Computed values

GGA-PBE predicts that ThCrH8 [Amm2] has a net magnetization of 0.01 μ_B/atom.
GGA-PBE predicts that W2Sc [Fd-3m, cubic] has a net magnetization of 0.00 μ_B/atom.
r²SCAN+U predicts that AuCoO2 [P63/mmc, hexagonal] has a formation energy from the elements of -0.86 eV per atom.
r²SCAN+rVV10 predicts that Cs2HgZnF6 [R-3m] has a formation energy from the elements of -2.54 eV per atom.
r²SCAN gives OsK2O2Cl4 [I4/mmm, tetragonal] a crystallographic density Dx of 3.44 g cm⁻³, an energy relative to competing phases of 14 meV/atom and a cohesive energy per atom of 3.78 eV per atom. In experiments on it, the density is 3.42 g/cm³.
HSE predicts that NbSeBr [C2/m, monoclinic] has a calculated band gap Eg of 0.00 eV.
r²SCAN+rVV10 predicts that Mo2NaO4 [P21/m, monoclinic] has a crystallographic density Dx of 5.58 g cm⁻³ and a cohesive energy per atom of 5.59 eV per atom.
r²SCAN+rVV10 gives La5C2I9 [Iba2] a crystallographic density Dx of 5.32 g cm⁻³, an energy relative to competing phases of 22 meV/atom and a cohesive energy per atom of 4.62 eV per atom.
r²SCAN gives SnInBa [P63/mmc, hexagonal] a crystallographic density Dx of 5.87 g cm⁻³, an energy relative to competing phases of -27 meV/atom, a cohesive energy per atom of 3.27 eV per atom and a DOS(EF) of 0.21 per eV per atom.
G₀W₀@r²SCAN (with r²SCAN's spin-orbit coupling added) gives KLiTe [P4/nmm] a calculated minimum direct band gap (G0W0+SOC) of 3.98 eV and a smallest vertical gap minus band gap by single-shot GW including spin-orbit effects of 0.00 eV.
r²SCAN+rVV10 gives Cr2Cs3H3F6 [P3m1, trigonal] a largest atom-resolved magnetic moment of 2.34 μ_B and a μ0M of 0.00 T.
GGA-PBE gives α-KBH4 [F-43m, cubic] a formation energy from the elements of -0.40 eV per atom. Experiment gives KBH4 (F-43m) a formation enthalpy of -227 kJ/mol (cubic, 298 K).